DFT results

1. CrCdO2 [P2_1/m, No. 11]: hybrid DFT (HSE06) computed bandgap energy 0.00 eV